DFT results

Calculations on V3TeSe in Cmcm with r2SCAN+rVV10 (remark: doubtful: it includes the strain energy of another functional's geometry) yield an energy of mixing from V3Te2 and V3Se2 in the I4/mmm structure of 4.195 meV/atom.

Calculations on V6TeSe3 in Amm2 with vdW-DF3-opt2 (remark: doubtful: it includes the strain energy of another functional's geometry) yield an energy of mixing from V3Te2 and V3Se2 in the I4/mmm structure of 4.908 meV/atom.